{"formula": "single Co adatom on I-covered Cu(100) (θ_I = 0.25 ML)", "xc": "transition-state theory on PBEsol with r2SCAN+rVV10's prefactor", "remark": "not checked against measurements; the added element's arrangement is assumed", "per-path rate constant for hopping in the lowest-barrier direction at 25 °C [s⁻¹]": 1.6, "per-path rate constant for hopping in the lowest-barrier direction at 100 °C [s⁻¹]": 480, "per-path rate constant for hopping in the lowest-barrier direction at 250 °C [s⁻¹]": 320000, "per-path rate constant for hopping in the lowest-barrier direction at 400 °C [s⁻¹]": 1.2e+07}